First-principles data

Within DFT (LDA), a Ti-for-Al substitution (Ti(Al)) in Co2AlSi2 (No. 164) (1 of 6 replaced) is found to have a density of states within about 0.4 eV of the Fermi energy of 0.324 states/eV per atom.
Within DFT (LDA), a Cd-for-Al substitution (Cd(Al)) (next to 8 Al and 4 W) in Ti2WAgAl8 (No. 99) (1 of 16 replaced) (remark: doubtful) is found to have a total spin moment m_s of the cell of 0.001 Bohr magnetons.